DFT results

Task: estimate the HSE06 result for CsAsS3 (Cmce, #64).
Answer: calculated least direct gap 2.34 eV

Q: What does HSE06 give for Rb2Cu2ThS4 (C2/m)?
A: The calculated least direct gap is 2.11 eV and the density is 4.92 g/cm³.

Task: estimate the HSE06 result for Sr4AgO6 (P-1, #2).
Answer: calculated least direct gap 1.55 eV

Task: estimate the r²SCAN+rVV10 result for PbCdS2 (R-3m, #166).
Answer: calculated least direct gap 1.49 eV

Q: What does r²SCANh give for Bi4Ge5BO17F (P1, #1)?
A: The calculated least direct gap is 4.37 eV, the density is 6.23 g/cm³ and the energy above competing phases is 41 meV/atom.

Task: estimate the HSE06 result for In3AsSe3 (Pmn21, #31).
Answer: calculated least direct gap 1.01 eV

Task: estimate the HSE06 result for wolframite-type ScTaO4 (P2/c, #13).
Answer: calculated least direct gap 5.81 eV and calculated band gap with spin-orbit coupling 5.80 eV

Q: What does HSE06 give for GeO2 (I41/amd, #141)?
A: The calculated least direct gap is 5.21 eV, the calculated band gap with spin-orbit coupling is 4.56 eV, the density is 5.62 g/cm³ and the energy above competing phases is 67 meV/atom.
In experiments on GeO2 (argutite, P42/mnm), the density is 6.28 g/cm³ (from X-ray cell). In experiments on GeO2 (rutile, P42/mnm), the band gap is 4.68 eV.

Task: estimate the HSE06 result for Cs2HfI4Cl2 (I4/mmm, #139).
Answer: calculated least direct gap 3.09 eV and calculated band gap with spin-orbit coupling 2.97 eV

Task: estimate the HSE06 result for SnB4O7 (Cc).
Answer: calculated least direct gap 4.56 eV

Q: What does HSE06 give for LiGdAg3Ir3(SO4)8 (C2)?
A: The calculated least direct gap is 3.58 eV.

Task: estimate the HSE06 result for LaBiO3 (R3c, #161).
Answer: calculated least direct gap 4.50 eV

Q: What does HSE06 give for KBiO2 (C2/c)?
A: The calculated least direct gap is 2.87 eV, the calculated band gap with spin-orbit coupling is 2.83 eV, the density is 5.89 g/cm³ and the energy above competing phases is -37 meV/atom.

Q: What does r²SCAN give for K2Zn13S14 (P-4m2, #115)?
A: The calculated least direct gap is 2.40 eV.

Q: What does HSE06 give for natisite-type Li2TiGeO5?
A: The calculated least direct gap is 5.85 eV.

Q: What does HSE06 give for CdZnS2 (P-4m2, #115)?
A: The calculated least direct gap is 2.52 eV, the calculated band gap with spin-orbit coupling is 2.49 eV, the density is 4.45 g/cm³ and the energy above competing phases is 18 meV/atom.

Task: estimate the HSE06 result for perovskite YTiO3.
Answer: calculated least direct gap 2.16 eV
In the lab, it shows a band gap of 1.0 eV (perovskite, Mott insulator).

Task: estimate the HSE06 result for Y2OsO6 (P42/mnm).
Answer: calculated least direct gap 0.79 eV

Q: What does HSE06 give for Hg2CdTe3 (Cc, #9)?
A: The calculated least direct gap is 0.48 eV.

Q: What does HSE06 give for InGa2O3N (Cc, #9)?
A: The calculated least direct gap is 2.46 eV and the density is 6.31 g/cm³.

Q: What does HSE06 give for Na5O2(OH) (Cmc21, #36)?
A: The calculated least direct gap is 3.63 eV.

Task: estimate the r²SCAN+U+rVV10 result for NaCuO2 (Pmmn, #59).
Answer: calculated least direct gap 0.98 eV

Task: estimate the HSE06 result for Al2TiO5 (P-1, #2).
Answer: calculated least direct gap 5.31 eV

Task: estimate the HSE06 result for NaBa7Bi3Te3 (R3, #146).
Answer: calculated least direct gap 1.51 eV and calculated band gap with spin-orbit coupling 1.03 eV